First-principles data

r2SCAN+rVV10 run on single fluorine adatom on a free-standing 2H-WSe2 monolayer compressed biaxially by 2% finished: ground-state charge for electron chemical potential at midgap = -1 e
r2SCAN+rVV10 run on Ga on Mo's site in free-standing monolayer 2H-MoSe2 finished: ground-state charge for electron chemical potential at midgap = 0.00 e
rev-vdW-DF2 run on N-site Mo substitutional in a freestanding hexagonal BN sheet finished: ground-state charge for electron chemical potential at midgap = 0.00 e
r2SCAN+rVV10 run on tin adatom on free-standing single-layer phosphorene finished: ground-state charge for electron chemical potential at midgap = 0.00 e